With r²SCAN+rVV10 shifted to the HSE06 gap, we obtain for CdPb$_2$Cs$_3$Cl$_9$ (P$\bar{3}$m1) a direct absorption onset at α = 1 μm⁻¹ of 3.81 eV, a theoretical onset–gap separation (E$_{onset}$ − E$_{gap}$) of 0.21 eV, a direct absorption onset at α = 10 μm⁻¹ of 3.99 eV, a 589 nm absorption coefficient due to k-conserving transitions of 0.00 per μm and an ideal solar cell efficiency for a 0.5 μm thick absorber with direct absorption only of 0.2 %.

With DFT-r2SCAN, we obtain for rhombohedral Sc₇PtCl₁₂ (R3̄) an effective density of states for holes at room temperature of 3.7e+20 cm^-3, a separation of the two highest valence bands in the VBM spin channel of 0.25 eV and a separation of the valence-band edges of the two spin channels of 0.31 eV.

Calculations on RbLi2Br2Cl (Cmcm) with r²SCAN+rVV10 shifted to the HSE06 gap yield a n(0) of 1.65, an electronic dielectric constant of 2.71, a refractive index n (λ = 589 nm) of 1.67, a long-wavelength Δn of 0.012, a birefringence Δn at 589 nm of 0.012 and an Abbe number V$_d$ of 42.

Calculations on Zn$_6$Zr$_2$Mg (P6/mmm) with DFT-r2SCAN yield a B$_0$ of 96 GPa.

With DFT-HSE06, we obtain for Co$_3$MgNa$_2$O$_8$ (C2/m) a largest magnitude of the magnetisation integrated over one Co-centred atomic sphere of 1.02 Bohr magnetons.

With DFT-r2SCAN, we obtain for Gd$_2$TeO$_6$ (P2$_1$2$_1$2$_1$) a ΔE$_{hull}$ of 0.0 meV per atom, an E$_{coh}$ per atom of 5.76 eV per atom, a ρ of 7.26 g cm⁻³ and a formation energy per atom including spin-orbit coupling of -2.710 eV per atom.

Calculations on VRb$_2$TeSe$_2$ (C2/m) with r²SCAN+rVV10 yield a hole effective mass along b of 2.3 m_0 and a m$_h$* along c of 11 m_0.

With DFT-HSE06, we obtain for CdCe$_2$N$_2$Te$_2$ (P4$_2$/nmc) a theoretical direct band gap of 1.31 eV, a theoretical energy gap including spin-orbit interaction of 0.99 eV and a theoretical E$_g$^dir (with SOC) of 0.99 eV.

Calculations on La5PtAg4 (P4/mmm) with DFT-r2SCAN yield a La 5d partial density of states at the Fermi level per eV per La atom of 1.10, a La 4f partial density of states at the Fermi level per eV per La atom of 0.13, a Pt 5d partial density of states at the Fermi level per eV per Pt atom of 0.24 and an Ag 4d partial density of states at the Fermi level per eV per Ag atom of 0.072.

Calculations on La3Re2O10 (C2/m) with DFT-r2SCAN yield a shear modulus of 57.2 GPa, a Young's modulus of 150 GPa, a negative ratio of transverse to axial strain of 0.31, a ρ of 7.87 g cm⁻³, a K of 128 GPa and a Ranganathan–Ostoja-Starzewski anisotropy index of 0.68.

Calculations on Zn$_6$Au$_3$Ag$_2$ (Cmmm) with DFT-r2SCAN yield an avg. Bader charge (Ag) of -0.21 e, an avg. Bader charge (Au) of -0.58 e and an avg. Bader charge (Zn) of 0.36 e.

With DFT-r2SCAN, we obtain for manganese silicon nitride (Pna2$_1$) a K/G of 1.99, a P-wave velocity V$_P$ of 8.65 km/s, a transverse wave speed c$_T$ of 4.74 km/s, an average elastic wave velocity v$_m$ of 5.29 km/s, a Debye characteristic temperature of 715 K and a minimum lattice thermal conductivity of 2.1 W/(m K).

With r²SCAN shifted to the HSE06 gap, we obtain for Hf$_3$CeO$_8$ (P1) a RI at 589 nm (vibration direction 36° from b) of 2.21, a n (λ = 589 nm, E at 27° to c) of 2.23 and a principal refractive index at 589 nm (24° from a) of 2.26.

With DFT-r2SCAN, we obtain for Mg3Ag2Ga4 (C2/m) an optical absorption per unit volume of a small spherical particle in water between 400 and 700 nm of 8.9 μm²/μm³ and an optical absorption per unit volume of a small spherical particle in water between 700 and 1350 nm of 3.6 μm²/μm³.

Calculations on TaThLaN$_4$ (I4mm) with DFT-r2SCAN yield an avg. Bader charge (La) of 1.86 e, an avg. Bader charge (Th) of 2.48 e, an avg. Bader charge (Ta) of 2.60 e and an avg. Bader charge (N) of -1.74 e.

Calculations on Ta2MnRu (Fm-3m) with DFT-r2SCAN yield an intraband plasma frequency of 4.34 eV, a Fermi velocity v$_F$ (rms) of 3.86 ×10⁵ m/s and a resistivity–mean free path product (ρλ) of 11.7 ×10⁻¹⁶ Ω m².